Calculated properties

formula & symmetry & observed & functional & result \\
\hline
jamesonite (Pb$_4$FeSb$_6$S$_{14}$) & - & - & DFT (PBE) & μ$_{spin}$(Fe) 3.12 μB \\
YInO3 & P63cm & - & RPBE & ε$_{inf}$ 4.44 \\
Mg2Si & Fm-3m & shear modulus 47.6 GPa (Voigt average from measured stiffnesses), Young's modulus 120 GPa (antifluorite), Poisson's ratio 0.18, C11 121 GPa, C12 22 GPa & HSE06+D3 & G (polycrystalline average) 55.0 GPa; isotropic Young's modulus 128 GPa; effective isotropic Poisson ratio 0.166; elastic stiffness constant C$_{11}$ 137 GPa; elastic stiffness constant C$_{12}$ 27.5 GPa; elastic stiffness constant C$_{13}$ 27.5 GPa \\
distorted-rutile NbO$_2$ & I4$_1$/a, tetragonal & shear modulus 97.19 GPa (tetragonal, 296 K, Hill average from single-crystal constants, ultrasonic pulse), Poisson's ratio 0.318 (tetragonal, 298 K, Hill average from single-crystal constants, ultrasonic pulse), C11 433 GPa (low-temperature phase (distorted rutile), at low temperature), C12 93 GPa (low-temperature phase (distorted rutile), single crystal, low temperature), C13 171 GPa (low-temperature phase (distorted rutile), at low temperature) & revPBE+D3 & G (polycrystalline average) 80.7 GPa; isotropic Young's modulus 216 GPa; effective isotropic Poisson ratio 0.336; elastic stiffness constant C$_{11}$ 366 GPa; elastic stiffness constant C$_{12}$ 111 GPa; elastic stiffness constant C$_{13}$ 166 GPa \\